Q: What does DFT (r2SCAN) give for Sr2LaV2O7 (space group Cmcm)?
A: The compression modulus is 155 GPa.